FeCo4Ni7 in P-1, (001) slab, 6.0 Å thick film
functional: BEEF-vdW
calculated band-gap energy: 0.00 eV

GeSi3C3Sn in Amm2
functional: HISS
calculated band-gap energy: 0.00 eV

La6CSb2 in Fm-3m, (111) slab, 5.8 Å thick film
functional: r²SCAN+D3(BJ)
calculated band-gap energy: 0.00 eV

RbCaVI4Cl2 in C2
functional: hybrid DFT (HSE06)
calculated band-gap energy: 2.24 eV

SrMg2Sn2 in P4/nmm
functional: DFT (LDA)
calculated band-gap energy: 0.00 eV

CdZnGe2O6 in C2/c
functional: BEEF-vdW
calculated band-gap energy: 2.35 eV

VIrCoAl in F-43m, (110) surface, 4.2 Å film
functional: hybrid DFT (HSE06)
calculated band-gap energy: 0.00 eV

PbS2 in Pa-3, (001) surface, 10.3 Å film
functional: hybrid DFT (HSE06)
calculated band-gap energy: 1.58 eV